DFT results

According to r2SCAN+rVV10, yttrium bismuth oxide (Y₃BiO₆) (P1̄) has a magnetic moment of 0.00 μ_B/atom. At the r2SCAN+rVV10 level, NiSe (Cmc21) (remark: the magnetic order is undecided) shows a magnetic moment of 0.00 μ_B/atom. According to r2SCAN, Sc2CO (R-3m) has a magnetic moment of 0.00 μ_B/atom. At the r2SCAN level, LiScSn intermetallic (F4̄3m) shows a magnetic moment of 0.00 μ_B/atom. At the r2SCAN+rVV10 level, chromium iridium oxide (CrIr₂O₇) (Immm) (remark: the magnetic order is undecided) shows a magnetic moment of 0.14 μ_B/atom. At the r2SCAN+rVV10 level, RuTeS (Pca2₁) shows a magnetic moment of 0.00 μ_B/atom. At the r2SCAN level, ruthenium copper silicide (RuCu₃Si₃) (P1̄) shows a magnetic moment of 0.00 μ_B/atom. At the r2SCAN level, AgVF7 (Imma) shows a magnetic moment of 0.00 μ_B/atom. According to r2SCAN, nickel iron oxide (Ni₃Fe₃O₈) (R3̄m) has a magnetic moment of 0.00 μ_B/atom. According to r2SCAN+rVV10, Rb2TiSe2S (P-1) has a magnetic moment of 0.00 μ_B/atom. According to r2SCAN+U, MnInO2(BO3) (P-1) (remark: the magnetic order is undecided) has a magnetic moment of 0.38 μ_B/atom. According to r2SCAN, In2Al3N5 (P63mc) has a magnetic moment of 0.00 μ_B/atom.